r2SCAN predicts that a substitutionally disordered alloy of Zr1.333Nb4.667Ni16Ge7 [Fm-3m] has a mixing energy of -0.7 meV atom⁻¹, an enthalpic interaction parameter of -0.018 eV per shared site, a calculated density of 8.97 g/cm³ and an excess volume over the linear Vegard interpolation between end members of 0.0 %.